Computed values

Formula; System; Functional; Remark; Result
F as an interstitial at the interface of GeO2 on Ge(001); 1.55×10¹⁴ per cm²; HSE06; "a nearly equal site gives another shift; includes band bending; a lone dopant may differ; an idealized interface; this method failed its lab check"; dopant-induced potential step at the GeO2/Ge interface (positive when GeO2 bands rise relative to Ge) 0.54 eV
interfacial Sb occupying Ge or Si lattice sites in the SiO2/Si0.75Ge0.25(001) heterostructure; 0.83×10¹⁴ per cm²; r2SCAN; "includes band bending; an idealized interface; this method failed its lab check"; dopant-induced potential step at the SiO2/Si0.75Ge0.25 interface (positive when SiO2 bands rise relative to Si0.75Ge0.25) -0.48 eV